DFT results

WSi [Amm2, No. 38] by r2SCAN meta-GGA -> ρ 11.86 g/cm3, average nearest-neighbour interatomic distance 2.513 Å, mean bond length at the Si site for 6-fold coordination 2.513 Å